Calculated properties

tetragonal Gd1 Mo1 O4 (space group I4₁/amd, #141)
functional: r2SCAN+U shifted to the HSE06 gap
calculated onset above band gap: 1.41 eV
onset of direct absorption at 10 per μm: 3.02 eV
direct absorption at 589 nm: 0.061 per μm
efficiency of an ideal solar cell 0.5 μm thick by direct absorption: 5.2 %